DFT results

With PBEsol, harmonic, we obtain for rhombohedral DyOF an ω_max (PBEsol phonons) of 575 1/cm, a largest imaginary phonon frequency from PBEsol (shown as negative, 0 if none) of 0 1/cm and a softest optical mode frequency at q = 0 in GGA-PBEsol (negative if unstable) of 103 1/cm.

With r2SCAN+rVV10, we obtain for MoSeS (#160) a ΔEf of -0.9 eV per atom.

With r²SCAN, we obtain for TlCuO (#11) an average electron effective mass of 0.20 m₀.

Calculations on LuOsSi (Pnma) with r²SCAN yield a ΔEf of -0.8 eV per atom.